Pt3In5Al in P3m1 (-1.5% [0001] uniaxial strain) was studied in DFT (PBEsol), where its lattice parameter a equals 4.440 Å, its lattice constant c equals 10.96 Å, its mass per unit volume equals 10.52 g cm⁻³, its mean NN distance equals 2.686 Å, its shortest Al–X distance (X in the first shell) equals 2.604 Å and its longest Al–neighbour distance in the first coordination sphere equals 2.697 Å.
Sn3SiO8 in Cmmm (+1% [001] uniaxial strain) was studied in DFT (PBE), where its longest O–neighbour distance in the first coordination sphere equals 2.078 Å and its strain averaged over the two transverse directions equals -0.347 %.